Simulation summary

We ran HSE06 on r2SCAN geometries on an O atom (bonded to 4 Zn; 2.99 Å from the defect) at an O vacancy holding one H (charge +1; as H on metal; the missing O was bonded to 2 In and 2 Zn; nearest metals Zn at 2.0 Å, In at 2.1 Å, Zn at 2.1 Å, In at 2.5 Å and Zn at 2.9 Å) in amorphous In-Zn oxide (In:Zn = 1:2) (remark: such values missed their lab check; a learned potential made the glass) and found that its quadrupole coupling C_Q of ¹⁷O is 2.81 MHz.